DFT-r2SCAN gives a (110) slab of Ba₂HfSnO₆ [Fm-3m, cubic] (a half-occupied layer of O termination above Ba₂HfSnO₂, from the bulk band edges) an IP of 6.65 eV.
DFT-HSE06 gives a (111) slab of full-Heusler Fe₂TiSi (Ti termination above Fe, from the bulk band edges) an IP of 3.40 eV.
Measurements on TiO2 (anatase, I41/amd) find an ionisation energy of 7.3 eV (valence band maximum relative to vacuum). DFT-HSE06 predicts that the (010) surface of baddeleyite-type TiO2 [P21/c] (ending in half a plane of O over O, from the bulk band edges) has an IP of 8.81 eV.
DFT-r2SCAN predicts that the (010) surface of Er2Si2O7 [C2/m] (ending in Er over 2 O, from the bulk band edges) (remark: 4f levels left out) has an IP of 5.70 eV.
r²SCAN+U predicts that a (101) slab of Cu₃Mn₂F₁₂·12H₂O [P-1, triclinic] (FH₂O termination above O, from the bulk band edges) has an IP of 6.85 eV.
DFT-r2SCAN predicts that a (100) slab of CaTi₅O₁₁ [Pnma, orthorhombic] (2 O termination above 2 Ti and 3 O, from the bulk band edges) has an IP of 6.67 eV.
DFT-r2SCAN predicts that the (101) surface of alpha-BaZn2As2 [Pnma] (ending in As over Zn, from the bulk band edges) has an IP of 4.16 eV.
DFT-HSE06 predicts that the (010) surface of Ba3Zn6Si4TeO20 [C2/m] (ending in half a plane of O over Si2O4, from the bulk band edges) has an IP of 7.91 eV.
r²SCAN+rVV10 predicts that a (110) slab of SnGe₃Te₄ [Pmn2₁, orthorhombic] (Te termination above Ge, from the bulk band edges) has an IP of 4.50 eV.
DFT-HSE06 predicts that a (110) slab of CdZnO₂ [Pna2₁, orthorhombic] (O termination above Zn, from the bulk band edges) has an IP of 6.75 eV.
r²SCAN+rVV10 predicts that a (001) slab of Ba(AsF₆)₂ (barium hexafluoroarsenate) [P1, triclinic] (F termination above F and F, from the bulk band edges) has an IP of 11.25 eV.
DFT-HSE06 gives a (10-14) slab of SbSiSe₃ [R-3, rhombohedral] (Se termination above Se, Sb and Si, from the bulk band edges) an IP of 5.24 eV.